Compound & Symmetry & Functional & Mean distance from Al to its 4 nearest neighbours [Å] \\
\hline
GaAl$_2$As$_3$ & Cmc2$_1$ & PBE & 2.480 \\